DFT results

Calculations on potassium tetrafluorocuprate(II) (K2CuF4) (Cmce) with r2SCAN+U yield an other spins edge below the valence band top of 0.04 eV and an other spins edge above the conduction band bottom of 2.24 eV.
Calculations on KCaPuCl6 (P-31c) with r2SCAN+U yield an other spins edge below the valence band top of 1.90 eV and an other spins edge above the conduction band bottom of 1.67 eV.
Calculations on CaZnCoF6 (P-31c) with r2SCAN+U yield an other spins edge below the valence band top of 0.82 eV and an other spins edge above the conduction band bottom of 0.30 eV.
Calculations on MnTi3O8 (P63mc) with r2SCAN+U yield an other spins edge below the valence band top of 0.14 eV and an other spins edge above the conduction band bottom of 0.41 eV.